Q: What does PET-MAD-S 1.6 (machine-learned potential) give for CsCl-type YZn ((111) in-plane biaxial strain of -2%)?
A: The lowest q = 0 optical phonon frequency ν$_{opt}$ (minus sign if imaginary) is 135.2 cm-1.

Task: estimate the GFN1-xTB (tight binding) result for BAl$_{5}$As$_{6}$ [Pmm2].
Answer: lowest q = 0 optical phonon frequency ν$_{opt}$ (minus sign if imaginary) 35.83 cm-1

Task: estimate the DFT (PBEsol) result for MgCd$_{3}$S$_{2}$Se$_{2}$ [P3m1] (at the lattice parameters of MgZn$_{3}$S$_{2}$Se$_{2}$).
Answer: lowest q = 0 optical phonon frequency ν$_{opt}$ (minus sign if imaginary) -29.95 cm-1

Task: estimate the PBEsol+D3(BJ) result for KNbO$_{3}$ (potassium metaniobate) [P4mm].
Answer: lowest q = 0 optical phonon frequency ν$_{opt}$ (minus sign if imaginary) -101.8 cm-1, average electronic part of the relative permittivity 5.877, directionally averaged long-wavelength refractive index 2.424 and signed birefringence (n$_{ε}$ − n$_{ω}$) -0.175
As measured, KNbO3 (Amm2) has an electronic permittivity of 4.69 and a refractive index of 2.2 (single crystal, at 633 nm). As measured, KNbO3 (orthorhombic, Amm2) has a size of the birefringence of 0.1323 (single crystal, at 1064 nm).

Task: estimate the DFT-LDA result for 1T-HfS2 [P-3m1] (+3.38% shear strain between [1-100] and [11-20]).
Answer: lowest q = 0 optical phonon frequency ν$_{opt}$ (minus sign if imaginary) 149.7 cm-1

Task: estimate the rigid-ion Morse (force field) result for SnGe$_{2}$SiO$_{8}$ [Pmmm].
Answer: lowest q = 0 optical phonon frequency ν$_{opt}$ (minus sign if imaginary) 51.19 cm-1

Q: What does DFT (PBE) give for Li$_{2}$PdAg [Fm$\bar{3}$m]?
A: The lowest q = 0 optical phonon frequency ν$_{opt}$ (minus sign if imaginary) is 104.7 cm-1.

Task: estimate the PBE+D3(BJ) result for ZnIn2S4 [P63mc].
Answer: lowest q = 0 optical phonon frequency ν$_{opt}$ (minus sign if imaginary) 18.43 cm-1